Task: estimate the RPBE on r2SCAN geometries result for the recoil ejection of H from the surface of (110) face of silicon with one hydrogen atom bonded to each outermost atom (kick along the outward normal to the H atom, which has 1 H-Si bond to the surface and is outermost, 1.25 nm² cell at 0 K) (remark: the same calculation in r2SCAN missed its lab check on differences between elements' cohesive energies).
Answer: ΔE for removal of neutral H to infinity (all atoms frozen) 3.33 eV

Task: estimate the r2SCAN+rVV10 on r2SCAN geometries result for the recoil ejection of H from the surface of α-cristobalite SiO2(101) with 4.9 Si-H per nm² (kick along the outward normal to the H atom, which has 1 H-Si bond to the surface and is outermost, 1.63 nm² cell at 0 K) (remark: not checked against measurements).
Answer: ΔE for removal of neutral H to infinity (all atoms frozen) 4.30 eV